Crystal; Case; Theory; Remark; Lower limit of log10 of the uptake-rate ratio Ru(0001)/Si3N4 at 150 °C; Lower limit of log10 of the uptake-rate ratio Ru(0001)/Si3N4 at 250 °C; Lower limit of log10 of the uptake-rate ratio Ru(0001)/Si3N4 at 350 °C; Upper limit of log10(R_Ru(0001)/R_Si3N4) for uptake at 150 °C; Upper limit of log10(R_Ru(0001)/R_Si3N4) for uptake at 250 °C; Upper limit of log10(R_Ru(0001)/R_Si3N4) for uptake at 350 °C
bare Ru(0001) surface versus an amorphous Si3N4 surface with 4.3 NH2 per nm² and 4.3 NH per nm²; "initial uptake of tricarbonyl(trimethylenemethane)ruthenium after the inhibitor bis(dimethylamino)dimethylsilane (100 Pa; a full layer wherever it stays), precursor at 10 Pa"; transition-state theory on r2SCAN+rVV10 (no better than guessing on published processes); "this method missed its lab check on sticking probabilities; first steps on ideal surfaces, not a film's selectivity; one patch of a glass that a learned potential made; the limits are for a further step that takes 1 s or no time; the slab has a lower form; this approach missed its lab check on selectivity; uptake on Ru(0001) may be too high"; 1.3; 0.9; 0.7; 5.4; 6.0; 4.8